Crystal  Space group  Method  Remark  Result
Sc2TeSeH2  P-6m2  LDA  -  direction-averaged hole mass mh (harmonic mean) 0.079 mₑ
Sr2SbH  P4/nmm, no. 129  WC  -  direction-averaged hole mass mh (harmonic mean) 0.516 mₑ
ZnSr4S5  I4/mmm, no. 139  WC  -  direction-averaged hole mass mh (harmonic mean) 0.793 mₑ
MoLaN3  Cmcm, no. 63  r²SCAN+SOC  doubtful  direction-averaged hole mass mh (harmonic mean) 1.310 mₑ
BeMg3H4F4  C2, no. 5  PBEsol  doubtful  direction-averaged hole mass mh (harmonic mean) 2.679 mₑ
Sb3O4I  P4/mmm, no. 123  LDA  doubtful  direction-averaged hole mass mh (harmonic mean) 1.468 mₑ
CuAlTe2 (copper aluminium ditelluride)  Pm, no. 6  r²SCAN+D3(BJ)-ATM+SOC  -  direction-averaged hole mass mh (harmonic mean) 0.366 mₑ
Ag2BeI3Br  Cm, no. 8  r2SCAN  doubtful  direction-averaged hole mass mh (harmonic mean) 0.735 mₑ
RbKPdBr4  Pmmm  rSCAN  doubtful  direction-averaged hole mass mh (harmonic mean) 3.271 mₑ
AgScSO5  C2/c  r²SCAN+D3(BJ)-ATM  -  direction-averaged hole mass mh (harmonic mean) 3.054 mₑ
Ca4As2HBr  R-3m, no. 166  rev-vdW-DF2  -  direction-averaged hole mass mh (harmonic mean) 0.704 mₑ
SrGe2Se3  P-3m1, no. 164  PBEsol  -  direction-averaged hole mass mh (harmonic mean) 0.290 mₑ; Hill shear modulus 37.09 GPa; Young's modulus E in the Hill approximation 91.60 GPa; elastic modulus C11 101.4 GPa; elastic modulus C12 24.60 GPa